Simulation summary

MoCu₅ intermetallic (space group P6̄2m) | TM | formation enthalpy: 0.23 eV per atom
Hf9Fe6CoIn14 (space group Fm-3m) | DFT-PBE | formation enthalpy: -0.21 eV per atom
TiAl₃ intermetallic (space group Fm3̄m) | MACE-MPA-0 (machine-learned potential) | formation enthalpy: 0.07 eV per atom [experiment: TiAl3 (DO22, I4/mmm): formation enthalpy = -146.4 kJ/mol (298 K)]
PdAl₂ intermetallic (space group Fm3̄m) | DFT-PBEsol | formation enthalpy: -0.61 eV per atom